First-principles data

At the PBEsol on HSE06 geometries level, magnesium substituting for aluminum next to boron substituting for aluminum in wurtzite AlN (charge 0, spin 1/2, about Cs symmetry, nucleus: Al with 4 N at 1.84 to 1.89 Å, 1.89 Å from the atom with the most spin, mean of 2 alike) (remark: the isotropic part lacks core polarization) shows a ²⁷Al Fermi contact coupling A_iso of -23.2 MHz and a ²⁷Al dipolar hyperfine coupling b (A_∥ = a_iso + 2b) of 0.89 MHz. According to PBEsol on HSE06 geometries, carbon substituting for oxygen next to carbon substituting for oxygen in alpha-Al2O3 (charge +1, spin 1/2, about C1 symmetry, nucleus: Al with 3 O at 1.74 to 1.80 Å and 2 C at 2.02 to 2.06 Å, 2.02 Å from the atom with the most spin) (remark: the isotropic part lacks core polarization) has a ²⁷Al Fermi contact coupling A_iso of 15.1 MHz and a ²⁷Al dipolar hyperfine coupling b (A_∥ = a_iso + 2b) of 2.41 MHz.